Calculated properties

Crystal & Space group & Case & Method & Result \\
\hline
ScMnGe & P4/nmm & (100) surface, 9.5 Å film & vdW-DF2 & net magnetic moment 0.70 μB/atom \\
CoPt2O6 & - & slab model of the (10-10) surface, about 13 Å thick, orientation given in the ordered crystal's axes, with selenium in place of the outermost oxygen & r²SCAN & net magnetic moment 0.41 μB/atom \\
LaCu2 & - & (110) film, about 13 Å thick, with Ge for the outermost Cu & HSE06 & work function 3.65 eV \\
PbBi2Po4 & #166 & free-standing 2D crystal, 1L & r2SCAN+rVV10 & formation energy -0.15 eV/atom \\